Simulation summary

| Compound | System | Theory | Remark | Result |
|---|---|---|---|---|
| the reaction Ni(iPr-amd)2* → Ni(CH3CH(CH2)NC(CH3)NCH(CH3)CH3)(iPr-amd)* + H* on Al/Ni-terminated NiAl(110) precovered with 7.3 CH3 per nm² | 1.64 nm² cell, iPr-amd: N,N'-diisopropylacetamidinate | harmonic transition-state theory on optB88-vdW//rev-vdW-DF2 | the same calculation in rev-vdW-DF2 missed its lab check on clean surfaces' barriers; may be too fast, as any rise to the separated fragments isn't counted | log10 of the forward rate constant in s⁻¹ (200 °C) -6.3; log10 of the forward rate constant in s⁻¹ (300 °C) -3.1; log10 of the forward rate constant in s⁻¹ (400 °C) -0.8; log10 of the reaction probability per collision from the gas (300 °C, if the layer doesn't block it) -10.1 |
| gas-phase dissociative ionization e⁻ + SeH(SMe) → SeH + SMe⁺ + 2 e⁻ | - | ωB97M-V//ωB97X-D3(BJ) | not checked against measurements | thermochemical threshold energy at 0 K 11.49 eV |
| gaseous SeCl2⁻ | doublet, anion of: selenium dichloride | ωB97X-D3(BJ) | - | Se-Cl distance (center to ligand) 2.396 Å; Cl-Se-Cl angle 158 degrees |
| [VOF2(H2O)3]⁺(aq) | octahedral structure, 2S + 1 = 1 | ωB97M-V/SMD//B3LYP-D4 with 12 explicit outer waters | - | total intrinsic atomic orbital charge on the outer waters 0.57 e |
| amorphous ternary oxide containing indium and gallium in a mole ratio of 1 to 2 | Ga atom (neighbours O at 1.82, 1.82 and 1.86 Å; nearest metal In at 2.82 Å; 1.54 Å from the defect) at an O vacancy (charge +1; the missing O was bonded to 1 In and 2 Ga; nearest metals Ga at 1.5 Å, Ga at 2.1 Å, In at 2.2 Å, Ga at 3.4 Å and Ga at 3.4 Å) | HSE06 on r2SCAN geometries | not checked against measurements; a learned potential made the glass; this method's Ga and In couplings were 30 to 70% too small in two measured radicals; the isotropic part lacks core polarization; this form is never the stable one in HSE06 | isotropic ⁶⁹Ga hyperfine coupling 799 MHz; principal ⁶⁹Ga hyperfine value (smallest in size) 735 MHz; principal ⁶⁹Ga hyperfine value (middle in size) 740 MHz; principal ⁶⁹Ga hyperfine value (largest in size) 923 MHz |
| the gas-phase silylation RuCl4 + SiH4 → Ru(SiH3)Cl3 + HCl | - | ωB97X-D3(BJ) | a species has a lower, rearranged form | Ru-Si distance (new bond in the first product) 2.36 Å; Ru-Si Mayer bond order (new bond in the first product) 0.94; Hirshfeld charge on the Ru in the first product 0.43 e |
| the gas-phase protolysis Rh(CH2CHCH2)3 + H2O2 → Rh(CH2CHCH2)2(OOH) + CH3CHCH2 | - | ωB97M-V//ωB97X-D3(BJ) | this method missed its lab check on activation energies | activation enthalpy at 298 K (from separated reactants, singlet path) 41.1 kJ/mol |
| N occupying the oxygen site in amorphous 4:2:3 In-Ga-Zn oxide | first shell of the O site before the defect is introduced: Ga at 1.83 Å, Zn at 2.03 Å, In at 2.18 Å | HSE06 (relaxed in HSE06) | a learned potential made the glass; not checked against measurements, and a related check on crystals missed; one site in one model | reaction energy of filling the O vacancy (negative if favourable) (from ½N2, charge 0 when empty and -1 when filled, Fermi level at the conduction band minimum) 0.13 eV |
| Ga2O3 in the amorphous phase | Ga atom (bonded to 5 O; to 4 O without the defect; 2.53 Å from the defect) at interstitial H (charge -1; as a hydroxyl; nearest metals Ga at 2.4 Å, Ga at 2.5 Å, Ga at 2.5 Å, Ga at 2.6 Å and Ga at 2.7 Å) | HSE06 on r2SCAN geometries | such values missed their lab check; a learned potential made the glass; metals trap two of the electrons, and in HSE06 such forms are almost never as stable as charge +1; includes a lasting rearrangement of the glass | quadrupole coupling C_Q of ⁷¹Ga 13.4 MHz |
| the gas-phase reaction SiH3(iBu) → SiH4 + Me2C=CH2 | - | transition-state theory on CCSD(T)//PBE0-D3(BJ) | not checked against measurements | log10 of the high-pressure rate constant in s⁻¹ (200 °C) -21.4; log10 of the high-pressure rate constant in s⁻¹ (300 °C) -15.5; log10 of the high-pressure rate constant in s⁻¹ (400 °C) -11.3 |
| isolated neutral Rb–Y diatomic system | lowest potential curve found, separated-atom asymptote set to zero | scalar-relativistic MP2 | not checked against measurements | interaction energy (0.3 Å apart) 9122.8 eV; interaction energy (0.5 Å apart) 2264.2 eV; interaction energy (0.6 Å apart) 1218.8 eV; interaction energy (0.7 Å apart) 720.3 eV; interaction energy (0.8 Å apart) 458.1 eV; interaction energy (0.9 Å apart) 303.5 eV |
| ligand dissociation Al(CH2CHCH2)(N(CH3)2)* → Al(CH2CHCH2)* + N(CH3)2* on the Al/Rh-terminated (110) facet of RhAl | - | r2SCAN+rVV10//rev-vdW-DF2 | the same calculation in rev-vdW-DF2 missed its lab check | activation barrier from the adsorbed reactant 0.90 eV |